First-principles data

formula	system	method	remark	result
unsupported (001) nanosheet comprising 6 cationic layers of orthorhombic Pca21-HfO2	bulk polarization along c, 1×2 supercell, OH⁻ on the positive termination and H⁺ on the negative one, each at a coverage of 3 per 52 Å² cell	HSE06 on r2SCAN+rVV10 geometries	not checked against measurements; sensitive to the arrangement of H	vacuum level at the polarization's positive face minus that at its negative face 0.80 eV
unsupported (011) nanosheet comprising 8 cationic layers of orthorhombic Pca21-Hf0.5Zr0.5O2	c as the polar axis, Hf layers alternating with Zr layers, each surface carrying 5 adsorbed H2O per 37 Å²	PBEsol on r2SCAN+rVV10 geometries	not checked against measurements; some molecules are loosely bound and turn easily; sensitive to the arrangement of H	vacuum level at the polarization's positive face minus that at its negative face -2.56 eV
unsupported (111) nanosheet comprising 5 cationic layers of orthorhombic Pca21-ZrO2	top and bottom surfaces each with 6 adsorbed H2O per 46 Å² cell, polar direction c	r2SCAN+rVV10	not checked against measurements; some molecules are loosely bound and turn easily; sensitive to the arrangement of H	vacuum level at the polarization's positive face minus that at its negative face -2.75 eV; change in ionisation energy from the bare film (from the bulk band edge, mean of both faces) -0.99 eV